With optB88-vdW//rev-vdW-DF2, we obtain for the reaction Al(CH3CH(CH2)CH3)2(Cp)* → Al(CH3CH(CH2)CH3)2* + (Cp)* on Al/Cu-terminated θ-CuAl2(101) (remark: the same calculation in rev-vdW-DF2 missed its lab check; only an estimate, as no saddle converged) an activation barrier from the adsorbed reactant of 0.41 eV and an energy of the transition state relative to the gas-phase reactant of -1.17 eV.
Calculations on the reaction La-O + H2 → La-H + H-O of one molecule with one La-O bond in amorphous LaAlO3 (at one 2.5 Å bond picked as typical, with the attacked La bonded to 8 O, and the leaving O to 1 Al and 3 La at angles of 92°, 98° and 104° to the bond) with transition-state theory on r²SCAN+rVV10 (remark: not checked against measurements; a learned potential made the glass; other bonds change too; may be several orders of magnitude too high; the search is unsure in glasses with a metal; includes the molecule's move from another atom, where it may react more easily; leaves out any barrier to the bond's final parting; no tunnelling or back reaction) yield a log10 of the rate constant in s⁻¹ (once the molecule is beside the bond, 25 °C) of -0.2.
With DFT (r2SCAN), we obtain for an O atom (bonded to 2 In and 1 Zn at 2.00 to 2.12 Å) in amorphous In-Ga-Zn-O (In:Ga:Zn = 3:2:1) (pristine, quenched model 7) (remark: such values missed their lab check; a learned potential made the glass; the sign means little, as η is near 1) a quadrupole coupling C_Q of ¹⁷O of -3.75 MHz and a field-gradient asymmetry η of 0.90.
With PBE0-D3(BJ)//ωB97X-D3(BJ), we obtain for gaseous MoH2(EtCp)I an energy of the triplet relative to the singlet of 28.8 kJ/mol.